- cubic HfIrCoIn intermetallic [No. 216], Zn_Co, 1 in every 8 substituted: PBEsol (remark: doubtful) substitution energy E_sub 0.31 eV
- orthorhombic Hf5Zn intermetallic [No. 65], Mo_Hf (site 1 of 3), 1 in every 30 substituted: r²SCAN+D3(BJ)-ATM substitution energy E_sub 0.12 eV
- cubic ordered Mg0.25Hg0.75Te [No. 215], Ag_Hg, 1 in every 12 substituted: HSE06 substitution energy E_sub 0.80 eV
- orthorhombic Sc2SbBi [No. 57], Se_Bi, 1 in every 8 substituted: PBEsol substitution energy E_sub -1.73 eV
- YAP (YAlO3), Se_Al, 1 in every 8 substituted: PBEsol substitution energy E_sub 9.90 eV
- tetragonal hafnium germanide (Hf2Ge) [No. 140], Nb_Hf, 1 in every 16 substituted: PBEsol substitution energy E_sub 0.30 eV
- cubic Nb2VMo intermetallic [No. 216], Hf_V, 1 in every 8 substituted: vdW-DF3-opt2 substitution energy E_sub 0.30 eV
- Pd3Pt2NiGe3 [Pm], Ir substituting for Pt (4-fold site), 1 in 8: r2SCAN substitution energy E_sub 0.57 eV
- orthorhombic CdZnSeTe [No. 24], P_Se (site 2 of 2), 1 in every 8 substituted: LDA substitution energy E_sub 1.61 eV
- monoclinic Si2C [No. 8], S_C (site 1 of 4), 1 in every 12 substituted: LDA (remark: doubtful: it includes the strain energy of another functional's geometry) substitution energy E_sub 0.87 eV
- K2Li2ZrTe4 [C2], Y substituting for Zr, 1 in 4: PBEsol substitution energy E_sub 0.15 eV
- orthorhombic niobium iridium palladium silicide (Nb2IrPdSi2) [No. 26], Zn_Si (site 1 of 2), 1 in every 8 substituted: HSE06 substitution energy E_sub 1.76 eV
- LaPdAs [P63/mmc], Ge substituting for As, 1 in 8: BEEF-vdW (remark: doubtful: it includes the strain energy of another functional's geometry) substitution energy E_sub 0.89 eV
- orthorhombic hafnium aluminum nitride (Hf3AlN) [No. 63], Se_N, 1 in every 6 substituted: PBEsol substitution energy E_sub 3.20 eV
- tetragonal vanadium nitride (VN) [No. 109], Mn_V, 1 in every 18 substituted: MACE-MPA-0+D3(BJ) (machine-learned potential) substitution energy E_sub 1.42 eV
- orthorhombic Sc4ZrNi2Bi intermetallic [No. 69], Sb_Bi, 1 in every 4 substituted: r2SCAN substitution energy E_sub -0.72 eV